GdMoO3 [Pnma, #62]
functional: r2SCAN+U
bulk modulus: 186 GPa